DFT results

| crystal | space group | functional | result |
|---|---|---|---|
| cobalt manganese vanadium oxide CoMnVO₅ | #15 | r2SCAN+U | density 4.24 g/cm³ |
| Be₂HBO₃F₂ | #3 | HSE06 hybrid DFT | formation energy -2.60 eV/atom |
| Cu₂SiH₂S₄ | #5 | HSEsol | formation energy -0.45 eV/atom |
| manganese chromium oxide MnCrO₃ | #9 | r2SCAN+U | density 5.16 g/cm³ |